First-principles data

La6UO12 (R-3), +1% (0001) biaxial strain | GGA-PBEsol (remark: doubtful) | hole conductivity effective mass (directional harmonic mean) 3.292 m_e
TaVPd (P4mm) | r²SCAN | electronic DOS in a window of about ±0.2 eV centered on the Fermi energy 0.874 states/eV per atom
Ti2NbTe4 (C2/m) | r²SCAN | electronic DOS in a window of about ±0.2 eV centered on the Fermi energy 0.541 states/eV per atom | spin polarisation in the vicinity of the Fermi level 56.30 % | maximum atom-resolved spin moment 0.909 μB
Au8AgSn2 (C2/m), -1% [100] uniaxial strain | SG4 | electronic DOS in a window of about ±0.4 eV centered on the Fermi energy 0.295 states/eV per atom
Na6CdS4 (P63mc) | PET-OMat-S (machine-learned potential) | ΔEf -1.01 eV/atom
YIn2Ga6 (P6/mmm) | optB88-vdW | electronic DOS in a window of about ±0.2 eV centered on the Fermi energy 0.423 states/eV per atom
BaSrGa6AlIn (Imm2), -1% biaxial strain in the (010) plane | r²SCAN | unit-cell parameter a 6.395 Å | b lattice parameter 6.530 Å | c lattice constant 21.72 Å | ρ_calc 5.749 g/cm3 | average nearest-neighbour interatomic distance 2.789 Å | minimum first-shell distance around In 2.660 Å
Sn2CdO3 (P21/m), in the unit cell of Sn2ZnO3 | r2SCAN+rVV10 | electronic DOS in a window of about ±0.4 eV centered on the Fermi energy 0.148 states/eV per atom
BaLi2Si (P63/mmc) | vdW-DF3-opt2 (remark: doubtful: it includes the strain energy of another functional's geometry) | ΔEf -0.27 eV/atom
K3Ag3SbAs (R3m) | HISS | calculated bandgap energy 2.00 eV
AgIn3P2Te2 (P-4m2) | GGA-PBEsol | unit-cell parameter a 4.297 Å | c lattice constant 12.49 Å | ρ_calc 5.541 g/cm3 | average nearest-neighbour interatomic distance 2.623 Å
Pt3Fe3Cu2 (Cmmm) | r²SCAN | ΔEf -0.21 eV/atom